Computed values

crystal	method	remark	log10 of the upper-bound first-order rate constant (s⁻¹) in the high-pressure limit at 200 °C	log10 of the upper-bound first-order rate constant (s⁻¹) in the high-pressure limit at 300 °C	log10 of the upper-bound first-order rate constant (s⁻¹) in the high-pressure limit at 400 °C
gas-phase reaction GaH2(NiPr2) → GaH2 + NiPr2	a collision-limit estimate on ωB97M-V//PBE0-D3(BJ)	not checked against measurements	-17.0	-10.7	-6.3
gas-phase reaction Sb(OH) → Sb + OH	a collision-limit estimate on ωB97M-V//PBE0-D3(BJ)	not checked against measurements	-17.9	-12.1	-8.0